Computed values

* CaO$_{8}$Rh$_{4}$ (R-3m, rhombohedral): r2SCAN meta-GGA plasma frequency 1.45 eV, rms Fermi velocity 1.92 ×10⁵ m/s, resistivity times mean free path 48.2 ×10⁻¹⁶ Ω m², lowest plasma frequency 0.22 eV, highest plasma frequency 1.77 eV, resistivity times mean free path along best axis 32.5 ×10⁻¹⁶ Ω m²